According to r2SCAN, Al16AsP15 (space group P2/m) has an energy of formation of -0.70 eV per atom. At the HSE06+D3 level, trigonal Bi3Al3Mo2Se13 (space group P312) (spin polarization neglected) shows an energy of formation of -0.65 eV per atom. At the PBEsol level, Sc8HfB12N2F (space group R3m) shows an energy of formation of -1.25 eV per atom. At the r2SCAN+rVV10 level, trigonal KAuIn2S4 (space group P-3m1) shows an energy of formation of -0.83 eV per atom. According to HSE06, orthorhombic InGaSbAs (space group Pna21) has an energy of formation of -0.29 eV per atom. At the r2SCAN+rVV10 level, Bi16Te23 (space group P-3m1) shows an energy of formation of -0.24 eV per atom. At the r2SCAN+rVV10 level, AgRhS2 (space group P63/mmc) shows an energy of formation of -0.45 eV per atom. According to r2SCAN, tetragonal Hf4MoN5 (space group I4/m) has an energy of formation of -1.59 eV per atom.